First-principles data

crystal & space group & system & method & remark & result \\
\hline
a-InGaZnO$_4$ obtained at a quenching rate of 270 K ps⁻¹ & - & Ga atom (neighbours O at 1.83, 1.83 and 1.84 Å; H at 1.64 Å; nearest metal Zn at 2.93 Å; 1.64 Å from the defect) at an O vacancy holding one H (charge +1; as H on metal; the missing O was bonded to 1 Ga and 3 Zn; nearest metals Ga at 1.8 Å, Zn at 2.1 Å, Zn at 2.3 Å, Zn at 2.8 Å and Zn at 2.9 Å) & LAK on r2SCAN geometries & such values missed their lab check; a learned potential made the glass; the sign means little, as η is near 1 & ⁷¹Ga NMR quadrupolar coupling parameter C_Q 10.2 MHz; η (EFG) 0.90 \\
amorphous ZrO2 on amorphous Al2O3 & - & Zr atom (bonded to 6 O at 1.97 to 2.14 Å; 1.1 Å into the amorphous ZrO2 from the interface) in a stack & PBEsol ΔSCF on HSE06 geometries & atoms' shifts narrowly missed their lab check; one small model of the interface & Zr 3d BE shift (reference: mean peak position inside the amorphous ZrO$_2$ film) -0.11 eV; Zr 3d XPS shift (initial-state part, referenced to the average peak position inside the amorphous ZrO$_2$ film) -0.32 eV; final-state screening component of the Zr 3d XPS shift from the mean line in the bulk-like region of the amorphous ZrO$_2$ 0.21 eV \\
(111) surface of iridium with 25% of its fcc hollows occupied by oxygen in a 2×2 superstructure & - & O atom (bonded to C and Si, and to Ir of the surface) of intact adsorbed SiMe3(OMe), θ = 0.98 nm⁻² & RPBE ΔSCF on r2SCAN+rVV10 geometries & not checked against measurements; a bond of the surface opens & core-level O 1s binding-energy shift (relative to O bonded to C and Si in gaseous SiMe3(OMe), after adding the adsorbate-free surface's work function) -0.30 eV \\
anatase TiO2 with 1 Si for Ti in 8 formula units & - & (001) film at +2% biaxial strain, space group P-42m, the ideal anatase cell's axes a ≤ b & PBEsol on r2SCAN+rVV10 geometries & this method missed its lab check & optical relative permittivity parallel to a 6.45; high-frequency relative permittivity ε$_∞$ in the b direction 6.45; ε$_∞$ along c 6.15 \\
gas-phase dissociative electron attachment e⁻ + NbO(OMe)2 → NbO(OMe) + OCH3⁻ & - & - & B2GP-PLYP-D3(BJ)//ωB97X-D3(BJ) & not checked against measurements & thermochemical threshold at 0 K 3.49 eV \\
gaseous AlCl2(Me-amd) & - & name: dichloro(N,N'-dimethylacetamidinato)aluminium & r2SCAN-D4//ωB97X-D3(BJ) & not checked against measurements; the ion is at best metastable; a dipole-bound anion wouldn't show in this basis & adiabatic electron affinity (AEA) 0.03 eV \\
Mg/Ta co-substituted wurtzite AlN with cation-site fractions of 16.7% Mg and 8.33% Ta & - & (0001) film, +1% epitaxial strain, one Al$_{36}$Mg$_8$Ta$_4$N$_{48}$ SQS supercell, single-domain state & r2SCAN+rVV10 & - & clamped-ion piezoelectric coefficient e33 -0.40 C/m2; internal-strain contribution to the piezoelectric constant e33 2.48 C/m2; C33 (clamped-ion) 409 GPa \\
Al(CH₃CH(CH₂)CH₃)2(ad) + RhCl(PF₃)₂(ad) → Al(CH₃CH(CH₂)CH₃)2Cl(ad) + Rh(PF₃)₂(ad) on RhAl(110) (Al/Rh-terminated) & - & - & r2SCAN+rVV10//rev-vdW-DF2 & the same calculation in rev-vdW-DF2 missed its lab check; no saddle, as the path falls straight to the products & energy barrier of the proposed pathway from the isolated adsorbed reactants 0.19 eV \\
polar orthorhombic (Pca21) HfO2 with La on 12.5% of the cation sites, Ti on 6.25% of the cation sites and compensating vacancies on 3.12% of the O sites & - & stress-free, one quasi-random Hf26La4Ti2O62 cell, single domain, axis 1 the long one and 3 along the polarization as counted from fluorite & DFT (LDA) & not checked against measurements; the polar phase is strongly distorted & elastic stiffness C$_{11}$ 283 GPa; elastic stiffness C$_{22}$ 355 GPa; elastic stiffness C$_{33}$ 361 GPa; elastic stiffness C$_{23}$ 147 GPa; elastic stiffness C$_{13}$ 101 GPa; elastic stiffness C$_{12}$ 148 GPa \\
amorphous HfO2 with 6.7 OH per nm² & - & bis(cyclopentadienyl)dimethylhafnium adsorbed on a full inhibitor layer of bis(dimethylamino)dimethylsilane (bound by SiMe2(NMe2)2 + H* → SiC4H12N* + C2H7N; 1.7 per nm²), 1.19 nm² cell & transition-state theory on r2SCAN+rVV10 & not checked against measurements; one patch of a glass that a learned potential made; with estimated vibrations & Arrhenius desorption activation energy of the intact molecule at 250 °C 0.50 eV; log10 of the pre-exponential factor for molecular desorption in s⁻¹ at 250 °C 17.8; lg(k$_{des}$/s⁻¹), molecular desorption, T = 150 °C 11.8; lg(k$_{des}$/s⁻¹), molecular desorption, T = 250 °C 12.9 \\
diamond cubic Si & Fd-3m & Se on Si's site next to interstitial H, charge 0, C3v symmetry, atom: the defect's H, with 1 Si as neighbours & DFT-r2SCAN & a nearby empty level may soften the modes too much & ω$_E$ (stiffest axis, all other atoms clamped) 1918 1/cm; second-highest vibrational wavenumber from the single-atom partial Hessian (all other atoms frozen) 796 1/cm; single-atom vibrational frequency in the softest direction with all other atoms frozen 796 1/cm \\
H$_2$PO$_4$⁻-assisted hydrolysis of the Si–N bond in Si(NHSiH$_3$)$_2$F-NHSiH$_3$ (a silicon nitride cluster model) in aqueous solution & - & 3 additional explicit water molecules, 1 M etchant, associative mechanism & r2SCAN-D4/SMD//B3LYP-D4 & this method missed its lab check & G$_{rel}$ of the 3rd intermediate (adduct, T = 25 °C, zero at isolated reactants) 1.5 kJ/mol; relative Gibbs energy of intermediate 4 (adduct, 25 °C, separated reactants taken as zero) 6.6 kJ/mol; TS4 Gibbs energy ΔG referenced to the separate reactants at 25 °C (Si–N bond rupture) 11.8 kJ/mol; ΔG$_{PC}$ relative to isolated reactants (T = 25 °C) -8.3 kJ/mol \\
α-AlF3 & R-3c & N on F's site & DFT-HSE06 & - & no-phonon line energy for hole trapping by the defect in charge state -1 7.04 eV; d$_{FC}$ (hole capture, initial charge state -1) 1.78 eV; mean energy of the phonons coupled to hole capture by a centre of charge -1 72 meV; lower limit on the Huang–Rhys factor for hole capture by a center of charge -1 24.8; classical activation energy for non-radiative capture of a hole by the defect with charge -1 3.88 eV; peak emission energy E$_{em}$ for hole capture at charge -1 (if radiative) 5.26 eV \\
SiH$_3$OC(CH$_3$)(CHC(CH$_3$)(O))* → SiH$_3$* + acac* on Ni(111) & - & acac: acetylacetonate & r2SCAN+rVV10//rev-vdW-DF2 & the same calculation in rev-vdW-DF2 missed its lab check; the path may rise further; it probably has a faster way to split; only an estimate, as no saddle converged & transition-state energy referenced to the vapor-phase reactant -0.87 eV \\
first intermediate in the aqueous cleavage of the Al-O bond of Al(OH)2(H2O)-OSi(OH)3 (a cluster model of a silicate of Al) by HO2⁻ (keeping its O-O bond) & - & 3 further explicit waters, etchant at 1 mol/L, a path on which the metal first binds the new group; at this point: with the bond whole and a new group other than water on the metal & ωB97M-V/SMD//B3LYP-D4 & - & Wiberg bond order between the central Al and the leaving O 0.57; IAO charge on the central Al atom 1.51 e; q$_{IAO}$(leaving O) -1.07 e \\
cuprite Cu$_2$O & - & magnesium-for-copper substitution, global-minimum configuration found for each charge state & DFT-HSE06 & the supercell may bias an open shell's anisotropy; not checked against measurements & lowest principal elastic dipole moment at charge 0 (positive sign: defect expands the lattice) -6.8 eV; median of the three elastic dipole tensor eigenvalues for the defect with charge 0 (positive when the crystal tends to expand) -6.1 eV; P$_1$ in the 0 charge state (elastic dipole principal values ordered P$_1$ ≥ P$_2$ ≥ P$_3$, positive for dilatation of the crystal) -3.8 eV \\